A neutral Cu vacancy in CuAuPt4 (No. 123) (24-atom cell) was studied in DFT-PBEsol, where its electronic density of states near the Fermi level (within about 0.4 eV) equals 1.148 states/eV per atom. Within DFT-r2SCAN, Ni substituting for Zn (9-fold site) in Y2PtZn5 (P21/m) (1 in 20) is found to have an electronic density of states near the Fermi level (within about 0.4 eV) of 0.487 states/eV per atom.